DFT results

compound; space group; case; measured; functional; result
Ag3ZnO4 (silver zinc oxide); R-3m, No. 166; -; -; r2SCAN+rVV10; B0 64 GPa
TaAsO4; P21/c; -; -; HSE; "calculated lowest direct bandgap 4.60 eV; bandgap calculated with spin–orbit coupling (SOC) 4.38 eV"
AgHfTi2Se6 (silver hafnium titanium selenide); P-31m, No. 162; -; -; r²SCAN; E_form -1.21 eV atom⁻¹
KTlTe2 (potassium thallium telluride); I4/mcm, No. 140; -; -; r2SCAN+rVV10; "shear modulus 13 GPa; Young's modulus 32 GPa"
Ge2NbN2; P63/mmc, No. 194; -; -; r²SCAN; "theoretical density 6.72 g/cc; E_coh per atom 4.78 eV atom⁻¹; D(EF) 0.384 per eV per atom"
Ge3Si37C40; Cm, No. 8; boron dopant on a carbon site; -; r2SCAN+rVV10, against HSE06's band edges; "acceptor charge transition level referenced to the VBM 0.87 eV; deepest defect energy level (above the VBM or below the CBM, whichever is closer) 0.87 eV; acceptor-related photoluminescence band maximum ħω_max 1.85 eV; classical barrier for nonradiative carrier capture 4.14 eV"
perovskite CaCrO3; -; -; bulk modulus 189 GPa (perovskite, 298 K, high-pressure x-ray diffraction); r2SCAN+U; B0 195 GPa
Ba3In2Te4; P-3m1; Te vacancy; -; r2SCAN+rVV10, against HSE06's band edges; "donor ionization energy 0.82 eV; deepest defect energy level (above the VBM or below the CBM, whichever is closer) 0.46 eV"
PtSnTe (platinum tin telluride); P213, No. 198; -; -; r²SCAN; average volume per atom 23.4 Å^3/atom
Be2InSi2N5; C2; -; -; TASK; calculated energy difference ΔEg between the smallest direct and fundamental band gaps in TASK 0.19 eV
TlGaSe2 (thallium gallium selenide); I4/mcm, No. 140; (110) face; -; r2SCAN+rVV10; surface formation energy 0.29 J m⁻²
TaW4; I4/m; dilute Cu solute; -; r²SCAN; "enthalpy of solution of Cu 1.94 eV; enthalpy of dissolution per Cu atom at saturation 1.94 eV; misfit volume of Cu -2.5 Å^3; enthalpy of solution at saturation relative to that from the pure element 0.00 eV"
intermetallic Ti2OsAl; Fm-3m, No. 225; -; -; r²SCAN; magnetic moment 0.00 Bohr magnetons per atom
BaCdSiTe4; P4/nbm, No. 125; -; -; HSE; calculated bandgap energy 1.74 eV
Na4CaSc(PO4)3; R3c, No. 161; (0001) face; -; r²SCAN; surface formation energy 0.62 J m⁻²
Sc3SbTe3; I4132, No. 214; -; -; r2SCAN+rVV10; "shear modulus 32 GPa; Young's modulus 79 GPa"